Computed values

| Compound | Space group | System | Theory | Remark | Result |
|---|---|---|---|---|---|
| ordered Hf0.5Zr0.5O2 | No. 7 | nearest-neighbor Al(Hf)–Ta(Hf) pair, polar orthorhombic phase, Hf and Zr in alternate (001) planes, charge -1, spin 1/2, about C1 symmetry, nucleus: Zr with 7 O at 2.02 to 2.31 Å, 3.43 Å from the atom with the most spin | PBEsol on HSE06 geometries | - | N↑ − N↓ in the atom's Voronoi cell 0.029 electrons |
| diamond cubic Si | - | nearest-neighbor S(Si)–Te(Si) pair, charge +1, spin 1/2, about Cs symmetry, nucleus: Si with 4 Si at 2.35 to 2.37 Å, 3.75 Å from the atom with the most spin, mean of 2 alike | r2SCAN on HSE06 geometries | probably depends on the cell's size; sensitive to the k-mesh | N↑ − N↓ in the atom's Voronoi cell 0.013 electrons |
| alpha-quartz SiO2 | No. 154 | nearest-neighbor Hf(Si)–P(Si) pair, charge 0, spin 1/2, about C1 symmetry, nucleus: Hf with 5 O at 1.91 to 2.82 Å, part of the defect, 3.17 Å from the atom with the most spin | PBEsol on HSE06 geometries | this charge is never the stable one | N↑ − N↓ in the atom's Voronoi cell 0.003 electrons |
| α-quartz GeO2 | P3121 | Al on Ge's site next to N on O's site, charge +1, spin 1/2, about C1 symmetry, nucleus: Ge with 4 O at 1.71 to 1.77 Å, 4.21 Å from the atom with the most spin | r2SCAN on HSE06 geometries | - | N↑ − N↓ in the atom's Voronoi cell 0.003 electrons |
| Ge-I | - | nearest-neighbor N(Ge)–V(Ge) pair, at the measured lattice, charge 0, spin 1/2, about Cs symmetry, nucleus: Ge with 4 Ge at 2.44 to 2.48 Å, 5.86 Å from the atom with the most spin, mean of 2 alike | r2SCAN on HSE06 geometries | probably depends on the cell's size; sensitive to the k-mesh | N↑ − N↓ in the atom's Voronoi cell 0.038 electrons |
| monoclinic Ga2O3 | - | point defect Fe(Ga), charge -1, spin 2, on the Ga site with 6 O at a mean 2.00 Å, about Cs symmetry, nucleus: Fe with 6 O at 2.01 to 2.22 Å, part of the defect and with the most spin | DD-PBE0 on HSE06 geometries | - | N↑ − N↓ in the atom's Voronoi cell 3.705 electrons |
| HfSiO4 | No. 141 | nearest-neighbor F(O)–Ti(Hf) pair, charge -1, spin 1, about Cs symmetry, nucleus: Ti with 7 O at 2.11 to 2.36 Å, part of the defect and with the most spin | HSE06 | - | N↑ − N↓ in the atom's Voronoi cell 1.735 electrons; spin-up minus spin-down s occupation in the atom's PAW sphere 0.008 electrons; p-projected spin magnetization within the atom's PAW sphere 0.009 electrons; atomic d spin population ρd (PAW sphere) 1.655 electrons |
| MgO | No. 225 | nearest-neighbor Sc(Mg)–Ti(Mg) pair, charge +1, spin 1, about C2v symmetry, nucleus: Ti with 6 O at 2.13 to 2.16 Å, part of the defect and with the most spin | DD-PBE0 on HSE06 geometries | - | N↑ − N↓ in the atom's Voronoi cell 1.592 electrons |